At the DFT-HSE06 level, orthorhombic CaLaAgSeTe$_2$ (Cmcm) shows a minimum optical phonon frequency ω$_{min}$ at the Γ point (imaginary modes negative) of 39.56 cm^-1. At the DFT-r2SCAN level, hexagonal sodium yttrium oxide (NaYO$_2$) (P6$_3$/mmc) (+1% uniaxial deformation along [11$\bar{2}$0]) shows an energy difference ΔE with respect to the unstrained lattice of 0.899 meV atom⁻¹ and an axial stress under uniaxial loading (tensile positive) of 2.042 GPa.